DFT results

Q: What does r²SCAN+rVV10 give for gamma-sulfur trioxide trimer (space group Pna21)?
A: The theoretical density is 2.46 g/cm³, the decomposition energy ΔE_d (compound minus competing phases) is 9 meV atom⁻¹ and the E_coh is 4.06 eV per atom.
As measured, it has a density of 2.29 g/cm³ (γ). As measured, SO3 (phase not stated) has a cohesive energy of 1480.8 kJ/mol, or 3.8369 eV per atom (enthalpy of atomisation at 298.15 K).

Task: estimate the PBEsol result for In4SbS8 (space group Cm).
Answer: theoretical density 4.34 g/cm³ and density of states at the Fermi level 0.35 per eV per atom

Q: What does r2SCAN give for K2NiF4-type strontium orthotitanate?
A: The theoretical density is 5.01 g/cm³, the decomposition energy ΔE_d (compound minus competing phases) is -11 meV atom⁻¹ and the E_coh is 6.15 eV per atom.
In the lab, Sr2TiO4 (I4/mmm) shows a density of 4.7 g/cm³.

Task: estimate the r²SCAN+U result for FeGa2O4 (space group Imma).
Answer: theoretical density 5.90 g/cm³ and decomposition energy ΔE_d (compound minus competing phases) 17 meV atom⁻¹

Q: What does r²SCAN+rVV10 give for lithium vanadium pyrophosphate (space group P21)?
A: The theoretical density is 3.02 g/cm³, the decomposition energy ΔE_d (compound minus competing phases) is -13 meV atom⁻¹ and the E_coh is 5.62 eV per atom.

Task: estimate the r2SCAN result for beta-dicalcium silicate.
Answer: theoretical density 3.33 g/cm³, decomposition energy ΔE_d (compound minus competing phases) 14 meV atom⁻¹ and E_coh 6.20 eV per atom
When it is measured, the density is 3.28 g/cm³ (larnite (β), measured specific gravity).

Task: estimate the r2SCAN result for ScInTe3 (space group Pnma).
Answer: theoretical density 5.19 g/cm³, decomposition energy ΔE_d (compound minus competing phases) 44 meV atom⁻¹ and E_coh 3.55 eV per atom

Task: estimate the r2SCAN result for ilmenite-type ZnGeO3 (space group R-3).
Answer: theoretical density 6.26 g/cm³, decomposition energy ΔE_d (compound minus competing phases) 16 meV atom⁻¹ and E_coh 4.53 eV per atom

Q: What does r²SCAN+rVV10 give for HgZrS2 (space group R-3m)?
A: The theoretical density is 5.99 g/cm³, the decomposition energy ΔE_d (compound minus competing phases) is 36 meV atom⁻¹ and the E_coh is 4.51 eV per atom.

Q: What does r2SCAN give for TaNi4Al3 (space group R-3m)?
A: The theoretical density is 8.28 g/cm³, the decomposition energy ΔE_d (compound minus competing phases) is 47 meV atom⁻¹, the E_coh is 5.19 eV per atom and the density of states at the Fermi level is 0.52 per eV per atom.

Q: What does r²SCAN+rVV10 give for Li2CdGe (space group Fm-3m)?
A: The theoretical density is 5.16 g/cm³, the decomposition energy ΔE_d (compound minus competing phases) is 67 meV atom⁻¹, the E_coh is 2.41 eV per atom and the density of states at the Fermi level is 0.31 per eV per atom.

Task: estimate the r2SCAN result for Ag3Cd2 (space group C2/m).
Answer: theoretical density 9.89 g/cm³, decomposition energy ΔE_d (compound minus competing phases) 2 meV atom⁻¹, E_coh 2.21 eV per atom and density of states at the Fermi level 0.26 per eV per atom

Task: estimate the r2SCAN result for MgPd4Pt (space group Cmmm).
Answer: theoretical density 11.86 g/cm³, decomposition energy ΔE_d (compound minus competing phases) 3 meV atom⁻¹, E_coh 4.33 eV per atom and density of states at the Fermi level 1.06 per eV per atom

Q: What does r2SCAN give for CuCrTiSe4 (space group Imma)?
A: The theoretical density is 5.55 g/cm³, the decomposition energy ΔE_d (compound minus competing phases) is -7 meV atom⁻¹, the E_coh is 4.09 eV per atom and the density of states at the Fermi level is 0.07 per eV per atom.
Measurements on CuCrTiSe4 (spinel, Fd-3m) find a density of 5.575 g/cm³ (X-ray density).

Task: estimate the vdW-DF3-opt2 result for Sc2SnTe4 (space group C2/m).
Answer: theoretical density 5.40 g/cm³, decomposition energy ΔE_d (compound minus competing phases) 46 meV atom⁻¹ and density of states at the Fermi level 0.05 per eV per atom

Q: What does r2SCAN give for LaPt3Si (space group P4mm)?
A: The theoretical density is 13.33 g/cm³, the decomposition energy ΔE_d (compound minus competing phases) is -51 meV atom⁻¹, the E_coh is 6.30 eV per atom and the density of states at the Fermi level is 0.62 per eV per atom.

Q: What does r2SCAN give for Li3Ni4CoO8 (space group C2/m)?
A: The theoretical density is 5.44 g/cm³, the decomposition energy ΔE_d (compound minus competing phases) is 9 meV atom⁻¹, the E_coh is 4.68 eV per atom and the density of states at the Fermi level is 0.11 per eV per atom.

Q: What does r2SCAN give for AlSiCN (space group Pmc21)?
A: The theoretical density is 3.24 g/cm³, the decomposition energy ΔE_d (compound minus competing phases) is 122 meV atom⁻¹ and the E_coh is 6.01 eV per atom.

Task: estimate the r2SCAN result for DyMg2Cr3S8 (space group R-3m).
Answer: theoretical density 3.66 g/cm³ and decomposition energy ΔE_d (compound minus competing phases) 53 meV atom⁻¹

Q: What does r2SCAN give for SrNb8O14 (space group Pbam)?
A: The theoretical density is 6.19 g/cm³, the decomposition energy ΔE_d (compound minus competing phases) is -29 meV atom⁻¹ and the E_coh is 6.81 eV per atom.

Task: estimate the r2SCAN result for Cu2CdSiTeSe3 (space group Cm).
Answer: theoretical density 5.53 g/cm³, decomposition energy ΔE_d (compound minus competing phases) 21 meV atom⁻¹ and E_coh 3.32 eV per atom

Task: estimate the r2SCAN result for CoZn3 (space group I4/mmm).
Answer: theoretical density 8.32 g/cm³, decomposition energy ΔE_d (compound minus competing phases) 33 meV atom⁻¹, E_coh 2.30 eV per atom and density of states at the Fermi level 0.14 per eV per atom

Task: estimate the r2SCAN result for skutterudite iron triantimonide.
Answer: theoretical density 7.18 g/cm³, decomposition energy ΔE_d (compound minus competing phases) 49 meV atom⁻¹, E_coh 3.03 eV per atom and density of states at the Fermi level 0.16 per eV per atom

Q: What does r2SCAN give for TaRhSn (space group F-43m)?
A: The theoretical density is 11.47 g/cm³, the decomposition energy ΔE_d (compound minus competing phases) is -109 meV atom⁻¹ and the E_coh is 6.03 eV per atom.